clean monoclinic HfO2(001) slab, surface O atom (bonded to 2 Hf, and to C of the adsorbate; level with the adsorbate-free surface's top heavy atom) beside intact adsorbed HCOOH, 0.95 nm⁻² coverage
functional: HSE06 ΔSCF on r2SCAN+rVV10 geometries
remark: its lab check passed, but had no case like this; the surface is metastable, as it has a lower form; at best metastable, as a reacted form is lower; a bond of the surface opens
O 1s binding energy (referenced to the vacuum level of the adsorbate-free surface, calibrated to one measured line): 537.48 eV
O 1s CLS relative to the substrate component: 1.43 eV